The reaction C11H19O2* + H2 → Hthd + H* at a full inhibitor layer of 2,2,6,6-tetramethyl-3,5-heptanedione (enol) (bound by Hthd + NH2* → C11H19O2* + NH3; 1.7 per nm²) on amorphous Si3N4 with 4.3 NH2 and 4.3 NH per nm² (1.16 nm² cell) was studied in optB88-vdW//r2SCAN+rVV10 (remark: r2SCAN+rVV10 missed its lab check on layers' densities and losses; its edge-sharing tetrahedra may be unusually reactive; one patch of a glass that a learned potential made; the slab has a lower form), where its reaction energy to the adsorbed products, relative to the separated reactants equals 0.36 eV, its E(separated products) − E(separated reactants) equals 1.49 eV and its product desorption energy equals 1.12 eV.
Within r2SCAN+rVV10//rev-vdW-DF2, the surface reaction Al(N(CH3)2)3(ads) + TiF4(ads) → Al(N(CH3)2)3F(ads) + TiF3(ads) on Al-terminated Al3Ti(110) (remark: this method puts whole depositions too far uphill; may include the slab's own magnetism) is found to have a ΔE_rxn (species adsorbed separately) of 0.81 eV.
Within rev-vdW-DF2, the reaction Ru(tmm)(CO)3* → Ru(tmm)(CO)2* + CO* on Al-terminated RuAl(100) (tmm: trimethylenemethane) (remark: this method puts whole depositions too far uphill; a bond is so stretched that an adsorbate may be little more than its pieces) is found to have a ΔE_rxn (species adsorbed separately) of -1.54 eV.
Within optB88-vdW//rev-vdW-DF2, the bond-breaking step that turns adsorbed OSiO into adsorbed SiO plus oxygen adatom on Al/Sc-terminated Al3Sc(111) (remark: not checked against measurements) is found to have a ΔE_rxn (species adsorbed separately) of -0.24 eV.
the reaction SiClCH3(a) → SiCH3(a) + Cl(a) on δ-Ni2Si(100), Ni termination, b < a < c axis convention was studied in rev-vdW-DF2 (remark: not checked against measurements), where its ΔE_rxn (species adsorbed separately) equals -0.15 eV.
Within optB88-vdW//r2SCAN+rVV10, the reaction O-H* + HfCp(NMe2)3 → O-Hf(C5H5)(NMe2)2* + HNMe2 (HfCp(NMe2)3 = (cyclopentadienyl)tris(dimethylamido)hafnium) at a full inhibitor layer of butyl(dimethylamino)dimethylsilane (bound by SiMe2(nBu)(NMe2) + H* → SiC6H15* + C2H7N; 2.1 per nm²), less one molecule per cell, on amorphous SiO2 with 4.1 OH per nm² (1.45 nm² cell) (remark: not checked against measurements; one patch of a glass that a learned potential made; the slab has a lower form) is found to have a reaction energy to the adsorbed products, relative to the separated reactants of -2.26 eV and an E(separated products) − E(separated reactants) of -1.70 eV.
BCl* → B* + Cl* on Ni(111) was studied in optB88-vdW//rev-vdW-DF2 (remark: not checked against measurements), where its ΔE_rxn (species adsorbed separately) equals 0.51 eV.
The reaction Si-CH3 + H2 → Si-H + CH4 of one molecule with one Si-CH3 bond in OSG network (SiCOH) of composition Si27C18O45H54 with 1.5 silicon atoms per CH3 group (for one representative 1.84 Å Si–C bond, attacked Si coordinated by 3 O and 1 C, leaving C by 3 H and 1 Si, at 110°, 110° and 111° to the breaking bond) was studied in r2SCAN+rVV10 (remark: this method missed its lab check on reaction energies; the glass is a bond-switching model), where its reaction energy ΔE (from the isolated molecule and bare glass, byproduct released as gas, negative if favorable) equals 0.01 eV.
Within optB88-vdW//rev-vdW-DF2, SiF2N(CH3)2* → N(CH3)2* + SiF2* on Si-terminated TaSi2(10-12) (remark: not checked against measurements) is found to have a ΔE_rxn (species adsorbed separately) of 0.52 eV.
the reaction Al(C2H5)2* + TaBr5* → Al(C2H5)2Br* + TaBr4* on the Al-terminated Al3Ta(110) surface was studied in rev-vdW-DF2 (remark: this method puts whole depositions too far uphill), where its ΔE_rxn (species adsorbed separately) equals -1.60 eV.
the reaction SiClI3* → SiI3* + Cl* on Si-terminated ZrSi2(021) (axes c < a < b) was studied in rev-vdW-DF2 (remark: not checked against measurements), where its ΔE_rxn (species adsorbed separately) equals -1.59 eV.
the reaction CHNH* → HCN* + H* on Si-terminated C54-TiSi2(111) was studied in r2SCAN+rVV10//rev-vdW-DF2 (remark: not checked against measurements), where its ΔE_rxn (species adsorbed separately) equals 0.39 eV.
The reaction O-H* + MoCl5 → O-MoCl4* + HCl at a full inhibitor layer of ethanol (bound by EtOH + OH* → C2H5O* + H2O; 4.7 per nm²), less one molecule per cell, on non-crystalline Ta2O5 with 4.7 surface OH groups per square nanometer (1.27 nm² of surface per supercell) was studied in r2SCAN+rVV10 (remark: not checked against measurements; a surface atom is drawn up, over an unknown barrier; one patch of a glass that a learned potential made; the slab has a lower form), where its reaction energy to the adsorbed products, relative to the separated reactants equals -1.35 eV and its E(separated products) − E(separated reactants) equals -1.09 eV.
Within RPBE//r2SCAN+rVV10, the reaction SiH3* → SiH2* + H* (decomposition of an adsorbed fragment; the group's H moves to a surface Ge atom that is three or more bonds from its site, and its Si atom bonds to a surface Ge atom that is two bonds from its site) at the two atoms of one dimer (Ge-SiH3 and Ge-H) on otherwise clean 1 ML Ge/Si(001)-(2×1) (slab model with a 2.36 nm² lateral cell) (remark: not checked against measurements; a state with two lone dangling bonds may have a lower, spin-polarized form) is found to have an energy of the products relative to the reactants of 0.58 eV.
Within RPBE//rev-vdW-DF2, the reaction CHCHC(CHC)CHC* → CCHC(CHC)CHC* + H* on Co(0001) (remark: not checked against measurements) is found to have a ΔE_rxn (species adsorbed separately) of 0.09 eV.
The reaction C6H6N* + H* → aniline at a full inhibitor layer of aniline (bound by aniline + OH* → C6H6N* + H2O; 4.2 per nm²) on non-crystalline HfO2 with 6.7 surface OH groups per square nanometer (1.19 nm² of surface per supercell) was studied in rev-vdW-DF2//r2SCAN+rVV10 (remark: r2SCAN+rVV10 missed its lab check on layers' densities and losses; one patch of a glass that a learned potential made; other bonds change too), where its ΔE_rxn to the separated products equals 0.84 eV and its product desorption energy equals 1.27 eV.
The reaction O-H* + O-AlEt2* → (O)2AlEt* + C2H6 (later ligand exchange; following O-H* + AlEt3 → O-AlEt2* + C2H6; the grafted Al is bonded to one O and one OH of the surface) on hydroxylated α-Al2O3(0001), with 15.3 bridging OH per nm² (1.37 nm² cell) was studied in rev-vdW-DF2//r2SCAN+rVV10 (remark: not checked against measurements), where its reaction energy to the separated products equals -1.07 eV, its E_rxn, adsorbed final state, no desorption equals -1.31 eV and its E_des of the gaseous product equals 0.24 eV.
Within RPBE//rev-vdW-DF2, the reaction Ru(chd)(CO)3* → Ru(CO)3* + chd* on Ru(0001) (chd: 1,3-cyclohexadiene) (remark: this method puts whole depositions too far uphill) is found to have a ΔE_rxn (species adsorbed separately) of -0.31 eV.
The reaction O-H* + Mo(NtBu)2(NMe2)2 → O-Mo(NtBu)(NHtBu)(NMe2)2* (Mo(NtBu)2(NMe2)2 = bis(tert-butylimido)bis(dimethylamido)molybdenum) on non-crystalline TiO2 with 4.1 surface OH groups per square nanometer (1.46 nm² of surface per supercell) was studied in rev-vdW-DF2//r2SCAN+rVV10 (remark: not checked against measurements; one patch of a glass that a learned potential made), where its reaction energy to the adsorbed products, relative to the separated reactants equals -1.97 eV.
loss of a C atom from CNH2* to the N/Ti-terminated TiN(100) surface, leaving NH2* + C* was studied in r2SCAN+rVV10//rev-vdW-DF2 (remark: not checked against measurements), where its ΔE_rxn (species adsorbed separately) equals -0.15 eV.
the loss of one I atom from adsorbed MoOI2 to the Mo(110) surface, leaving MoOI* and I*, at an oxygen precoverage of 10.7 atoms per nm² (slab area 1.12 × 10⁻¹⁴ cm² per cell) was studied in RPBE//rev-vdW-DF2 (remark: this method puts whole depositions too far uphill; the layer rearranges into a higher form than its reference, and a lower one may exist; an adsorbed state may be short-lived; the layer has a lower arrangement that the search missed), where its ΔE_rxn (species adsorbed separately) equals -0.46 eV.
CHCHCHCCH* → CHCHCHC* + CH* on the Ni/Si-terminated NiSi(010) surface (b < a < c) was studied in r2SCAN+rVV10//rev-vdW-DF2 (remark: not checked against measurements; the surface itself rearranges), where its ΔE_rxn (species adsorbed separately) equals -0.55 eV.
The reaction O-[C3H9Si]* + MoCl5 → O-MoCl4* + [C3H9Si]Cl at a full inhibitor layer of (dimethylamino)trimethylsilane (bound by SiMe3(NMe2) + H* → SiC3H9* + C2H7N; 2.5 per nm²) on amorphous Si2N2O with 1.7 NH2, 3.4 OH and 3.4 NH per nm² (1.18 nm² cell) was studied in optB88-vdW//r2SCAN+rVV10 (remark: not checked against measurements; its edge-sharing tetrahedra may be unusually reactive; one patch of a glass that a learned potential made; the slab has a lower form), where its E(separated products) − E(separated reactants) equals -0.16 eV.
the reaction OH* → H* + O* on Ir(111) was studied in optB88-vdW//rev-vdW-DF2 (remark: not checked against measurements), where its ΔE_rxn (species adsorbed separately) equals -0.25 eV.